Simulation summary

BaCo2Si (space group P63/mmc) (-3.6% biaxial strain in the (0001) plane) was studied in LDA (remark: doubtful), where its energy relative to the unstrained cell equals 39.20 meV/atom and its mean in-plane stress, positive in tension equals -10.10 GPa.

Within SevenNet-l3i5 (machine-learned potential), LiLu2NbO6 (space group P21/c) (+1.6% biaxial strain in the (010) plane, other dimensions held) is found to have an energy relative to the unstrained cell of 3.693 meV/atom and a mean in-plane stress, positive in tension of 2.923 GPa.

Within r²SCAN+D3(BJ), C5H5NTe3 (space group P-1) (+2.4% biaxial strain in the (001) plane) is found to have an energy relative to the unstrained cell of 0.894 meV/atom and a mean in-plane stress, positive in tension of 0.295 GPa.

AsBa2GaPd6 (space group R-3m) (-1% uniaxial strain along [0001]) was studied in r²SCAN, where its energy relative to the unstrained cell equals 0.467 meV/atom and its uniaxial stress, positive in tension equals -0.641 GPa.